A neutral Pt vacancy defect (v(Pt)) in Pt2 Rh1 Sc1 (P4/mmm) (supercell size: 32 atoms, reference: pure elements) was studied in SOGGA11, where its defect formation enthalpy ΔHf equals 2.3 eV. a Cu1 Ge2 Pd8(001) slab (Immm) (17.2 Å thick) was studied in PBEsol, where its specific surface energy equals 1.7 J m⁻². Within r2SCAN+D3(BJ)-ATM, I1 N1 Zn2 (Pnma) is found to have a V/N of 20 Å3/atom. The (111) surface of In3Sn (Pm-3m) (5.4 Å film) was studied in r2SCAN+SOC (remark: doubtful), where its electron work function equals 4.1 eV.